Calculated properties

According to SCAN, an isolated sheet of MoTe2 has a calculated band gap of 1.3 eV.
At the LDA level, GaB2N2Sb (#8) (at the lattice parameters of AlB2N2Sb) shows a calculated band gap of 0.0 eV.
At the PBE+D3(BJ) level, TiSn3Se8 (#164) (+2% uniaxial strain parallel to [1-100]) shows a calculated band gap of 0.0 eV.
At the r2SCAN+rVV10 level, CuAsO (Pnma) shows a calculated band gap of 0.0 eV.